DFT results

a-InGaZnO$_{4}$ (cooling rate 3 K/ps), O atom (bonded to 1 Ga and 2 Zn at 1.83 to 1.95 Å) (the higher in coupling of 2 such), defect-free, quenched sample 2; r2SCAN with semicore states (remark: such values missed their lab check; a learned potential made the glass); nuclear quadrupole coupling constant C_Q of ¹⁷O: 4.90 MHz